First-principles data

r2SCAN+rVV10 run on GaZn₃Y (I4mm) finished: bulk modulus = 90 GPa